Compound, Space group, System, Theory, Remark, Result
orthorhombic Si2N2O, "Cmc21, orthorhombic", "Zr hopping between interstitial positions, path: the lowest for long-range travel along one line, charge +2", PBEsol, the supercell may bias an open shell's anisotropy; not checked against measurements, "rate of change of the diffusion barrier with equibiaxial tensile strain in the (001) plane -86 meV/%; dE_m/dε (uniaxial stress ∥ [100], tensile ε > 0) -15 meV/%"
ferroelectric orthorhombic HfO2, -, "Co hopping between interstitial positions, path: the lowest for long-range travel along one line, charge 0", HSE06, the supercell may bias an open shell's anisotropy; a loosely converged saddle; not checked against measurements, "rate of change of the diffusion barrier with equibiaxial tensile strain in the (001) plane -126 meV/%; dE_m/dε (uniaxial stress ∥ [100], tensile ε > 0) -63 meV/%"
α-quartz GeO2, -, "Ru hopping between interstitial positions, path: the lowest for long-range travel along one line, charge +1", r2SCAN, the supercell may bias an open shell's anisotropy; not checked against measurements, "rate of change of the diffusion barrier with equibiaxial tensile strain in the (001) plane -44 meV/%; (∂Em/∂ε)_min over orientations, uniaxial stress along [100], tension positive -53 meV/%; highest change in migration barrier per unit tensile strain over all orientations, uniaxial stress along [100] 6 meV/%"
cubic Sc2O3, Ia-3, "Cu migration by the interstitial mechanism, path: the lowest for long-range travel, charge +2", r2SCAN, a rival form or path lies close; the supercell may bias an open shell's anisotropy; not checked against measurements, "strain derivative of the migration barrier for biaxial strain in the (001) plane (tensile positive), minimum over orientations -86 meV/%; strain derivative of the migration barrier for biaxial strain in the (001) plane (tensile positive), maximum over orientations 32 meV/%; (∂Em/∂ε)_min over orientations, uniaxial stress along [110], tension positive -79 meV/%; highest change in migration barrier per unit tensile strain over all orientations, uniaxial stress along [110] 55 meV/%"